monoclinic AlMoB (C2/c, no. 15), Sn_Al, 1 in 10 by DFT-PBEsol -> substitution energy 1.8 eV